| Crystal | Symmetry | Functional | Calculated electronic band gap [eV] |
|---|---|---|---|
| GaYN$_2$ | P3m1, no. 156 | r2SCAN meta-GGA | 1.25 |
| CsICl2 | R-3m | SCAN | 2.44 |